Within HISS, the O-Hf pair (O_i–Hf_Si) in β-silicon nitride (net magnetization 0 μB (q = 0), 1 μB (q = -1)) (remark: a lower electronic state was found; one charge is never the lowest (negative U); such values missed their lab check) is found to have a lattice relaxation energy in charge state 0, starting from the relaxed structure of charge state -1 of 3.17 eV and a lattice relaxation energy in charge state -1, starting from the relaxed structure of charge state 0 of 2.96 eV.
Within HISS, the C-Au pair (C_i–Au_Si) in diamond cubic silicon (Fd-3m, No. 227) (net magnetization 1 μB (q = 0), 0 μB (q = -1)) (remark: the spin is unsure; the same atoms are lower as another defect; may be a broken-symmetry spin state; such values missed their lab check) is found to have a lattice relaxation energy in charge state 0, starting from the relaxed structure of charge state -1 of 0.11 eV, a Huang–Rhys factor on the q = 0 potential energy surface, starting from the q = -1 structure of 5.0, an effective mode energy in charge state 0, one-dimensional 0/-1 configuration coordinate of 22 meV, a lattice relaxation energy in charge state -1, starting from the relaxed structure of charge state 0 of 0.11 eV, a Huang–Rhys factor on the q = -1 potential energy surface, starting from the q = 0 structure of 5.0 and an effective mode energy in charge state -1, one-dimensional 0/-1 configuration coordinate of 23 meV.
Te on the O site (Te_O) in bixbyite indium oxide (overall spin moment 1 μB when the defect charge is +3, 0 μB when it is +2, metastable arrangement when it is +2) was studied in HISS (remark: it has rearranged away from the named sites; one charge is never the lowest (negative U); such values missed their lab check), where its lattice relaxation energy in charge state +3, starting from the relaxed structure of charge state +2 equals 1.21 eV, its Huang–Rhys factor on the q = +3 potential energy surface, starting from the q = +2 structure equals 48, its effective mode energy in charge state +3, one-dimensional +3/+2 configuration coordinate equals 22 meV, its lattice relaxation energy in charge state +2, starting from the relaxed structure of charge state +3 equals 1.22 eV, its Huang–Rhys factor on the q = +2 potential energy surface, starting from the q = +3 structure equals 54 and its effective mode energy in charge state +2, one-dimensional +3/+2 configuration coordinate equals 20 meV.
Within HSE, Ni on the Y site (Ni_Y) in bixbyite yttrium oxide (at the Y site with 6 O neighbors (average distance 2.28 Å), spin moment 1 μB in the -2 charge state and 0 μB in the -3 charge state, with the -3 charge state in a metastable structure) (remark: it has rearranged away from the named sites; a lower electronic state was found; one charge would lose its carrier to a band; such values missed their lab check) is found to have a lattice relaxation energy in charge state -2, starting from the relaxed structure of charge state -3 of 1.41 eV and a lattice relaxation energy in charge state -3, starting from the relaxed structure of charge state -2 of 1.65 eV.
The P-Mg pair (P_C–Mg_Si) in 4H-silicon carbide (on the quasi-cubic site of C and the quasi-cubic site of Si, net spin 2 μB at charge +1 and 1 μB at charge 0) was studied in HISS (remark: the spin is unsure; such values missed their lab check), where its lattice relaxation energy in charge state +1, starting from the relaxed structure of charge state 0 equals 0.46 eV, its Huang–Rhys factor on the q = +1 potential energy surface, starting from the q = 0 structure equals 7.3, its effective mode energy in charge state +1, one-dimensional +1/0 configuration coordinate equals 56 meV, its lattice relaxation energy in charge state 0, starting from the relaxed structure of charge state +1 equals 0.49 eV, its Huang–Rhys factor on the q = 0 potential energy surface, starting from the q = +1 structure equals 7.4 and its effective mode energy in charge state 0, one-dimensional +1/0 configuration coordinate equals 60 meV.
Within r²SCAN, Au on Al's site in alpha-Al2O3 (R-3c) (net spin 1 μB at charge +1 and 2 μB at charge 0) (remark: such values missed their lab check) is found to have a lattice relaxation energy in charge state +1, starting from the relaxed structure of charge state 0 of 1.14 eV, a Huang–Rhys factor on the q = +1 potential energy surface, starting from the q = 0 structure of 19, an effective mode energy in charge state +1, one-dimensional +1/0 configuration coordinate of 47 meV, a lattice relaxation energy in charge state 0, starting from the relaxed structure of charge state +1 of 1.35 eV, a Huang–Rhys factor on the q = 0 potential energy surface, starting from the q = +1 structure of 24 and an effective mode energy in charge state 0, one-dimensional +1/0 configuration coordinate of 47 meV.
The H-vacancy pair (H_i–V_O) in m-hafnium oxide (at the O site with 3 Hf neighbors (average distance 2.08 Å), spin moment 1 μB in the 0 charge state and 0 μB in the -1 charge state, with the -1 charge state in a metastable structure) was studied in DD-r2SCAN (remark: one charge is never the lowest (negative U); such values missed their lab check), where its lattice relaxation energy in charge state 0, starting from the relaxed structure of charge state -1 equals 1.72 eV and its lattice relaxation energy in charge state -1, starting from the relaxed structure of charge state 0 equals 1.00 eV.
The H-F pair (H_i–F_i) in wurtzite gallium nitride (P6_3mc, No. 186) (overall spin moment 1 μB when the defect charge is +1, 0 μB when it is 0, metastable arrangement when it is 0) was studied in DD-r2SCAN (remark: the same atoms are lower as another defect; from an extrapolated curve; such values missed their lab check), where its lattice relaxation energy in charge state +1, starting from the relaxed structure of charge state 0 equals 1.63 eV and its Huang–Rhys factor on the q = +1 potential energy surface, starting from the q = 0 structure equals 41.
Within DD-r2SCAN, the vacancy-Si pair (V_Ga–Si_As) in ZB gallium arsenide (net magnetization 0 μB (q = 0), 1 μB (q = -1)) (remark: it has rearranged away from the named sites; the same atoms are lower as another defect; one charge is never the lowest (negative U); such values missed their lab check) is found to have a lattice relaxation energy in charge state -1, starting from the relaxed structure of charge state 0 of 0.71 eV.
Within r²SCAN, a vacancy of O next to a vacancy of O in α-quartz SiO2 (P3221) (net spin 0 μB at charge +2 and 1 μB at charge +1) (remark: one charge is never the lowest (negative U); an unsure charge correction; such values missed their lab check) is found to have a lattice relaxation energy in charge state +2, starting from the relaxed structure of charge state +1 of 1.58 eV, a Huang–Rhys factor on the q = +2 potential energy surface, starting from the q = +1 structure of 43, an effective mode energy in charge state +2, one-dimensional +2/+1 configuration coordinate of 31 meV, a lattice relaxation energy in charge state +1, starting from the relaxed structure of charge state +2 of 1.75 eV, a Huang–Rhys factor on the q = +1 potential energy surface, starting from the q = +2 structure of 37 and an effective mode energy in charge state +1, one-dimensional +2/+1 configuration coordinate of 41 meV.
Within HSE, C on the O site (C_O) in monoclinic zirconia (at the O site with 3 Zr neighbors (average distance 2.09 Å), spin moment 2 μB in the +2 charge state and 1 μB in the +1 charge state, with the +2 charge state in a metastable structure) (remark: one charge is never the lowest (negative U); such values missed their lab check) is found to have a lattice relaxation energy in charge state +2, starting from the relaxed structure of charge state +1 of 1.01 eV, a Huang–Rhys factor on the q = +2 potential energy surface, starting from the q = +1 structure of 24, an effective mode energy in charge state +2, one-dimensional +2/+1 configuration coordinate of 36 meV, a lattice relaxation energy in charge state +1, starting from the relaxed structure of charge state +2 of 0.97 eV, a Huang–Rhys factor on the q = +1 potential energy surface, starting from the q = +2 structure of 22 and an effective mode energy in charge state +1, one-dimensional +2/+1 configuration coordinate of 37 meV.
Co on the La site (Co_La) in hexagonal lanthanum oxide (net magnetization 4 μB (q = 0), 3 μB (q = -1)) was studied in HISS (remark: such values missed their lab check), where its lattice relaxation energy in charge state 0, starting from the relaxed structure of charge state -1 equals 1.41 eV, its Huang–Rhys factor on the q = 0 potential energy surface, starting from the q = -1 structure equals 30, its effective mode energy in charge state 0, one-dimensional 0/-1 configuration coordinate equals 44 meV, its lattice relaxation energy in charge state -1, starting from the relaxed structure of charge state 0 equals 1.38 eV, its Huang–Rhys factor on the q = -1 potential energy surface, starting from the q = 0 structure equals 33 and its effective mode energy in charge state -1, one-dimensional 0/-1 configuration coordinate equals 39 meV.